Computed values

A $\mathrm{S_{N}}$ center (next to 4 Hf, 1 Mo and 1 Ti) in Hf$_{2}$TiMoN$_{2}$ (Amm2, orthorhombic) (1 of 8 replaced) was studied in r²SCAN, where its density of states within about 0.4 eV of the Fermi level equals 0.550 states/eV per atom. Y3ScPt12 (P4/mmm) was studied in vdW-DF2, where its density of states within about 0.4 eV of the Fermi level equals 0.649 states/eV per atom.